At the r2SCAN meta-GGA level, NaCuHgSnSSe3 (P1) shows a lattice parameter a of 5.969 Å, a lattice constant b of 6.039 Å, a unit-cell parameter c of 7.193 Å, a density of 5.292 g/cm^3 and an average nearest-neighbor distance of 2.444 Å.
According to HSE06 hybrid DFT, MgGa2SiN4 (I-42m) (+1.5% biaxial strain in the (001) plane) has a calculated band gap Eg of 4.06 eV.